Crystal & System & Method & Remark & Formation energy of the defect in the +1 charge state [eV] \\
\hline
self-trapped holes (a peroxide at charge +2) in amorphous In-Ga-Zn oxide (In:Ga:Zn = 1:2:1) & on atoms within a few Å of an O site at the top of the valence band, originally bonded to Ga at 1.92 Å, Zn at 1.92 Å, Zn at 1.95 Å, In at 2.41 Å, Fermi level at the conduction band minimum, against the perfect film & HSE06 & a learned potential made the glass; not checked against measurements, and a related check on crystals missed; a single hole may be bound too weakly; one site in one model; includes a lasting rearrangement of the glass & 1.63 \\